Simulation summary

| Crystal | Symmetry | Method | E_form [eV/atom] | lab value |
|---|---|---|---|---|
| FeCo₃P₂ | P4mm, #99 | r2SCAN meta-GGA | -0.4 | - |
| TiBr₃ | P1̄, #2 | r2SCAN+U+rVV10 | -1.4 | TiBr3 (BiI3 type, R-3): formation enthalpy = -131.5 kcal/mol (298 K) |
| CsRb2Bi | Fm-3m | HSE06 hybrid DFT | -0.4 | - |
| Cs3Co2Fe2O8 | P1 | r2SCAN+U | -1.5 | - |
| LiBe₆H₁₃ | P2₁/c, #14 | r2SCAN meta-GGA | -0.1 | - |
| K2LiVS4 | Fddd | DFT (PBE) | -1.2 | - |
| VCr₂B₂ | P4₂/mnm, #136 | r2SCAN meta-GGA | -0.5 | - |
| Sc2Mg4Cu5Zn3 | R-3m | r2SCAN meta-GGA | -0.1 | - |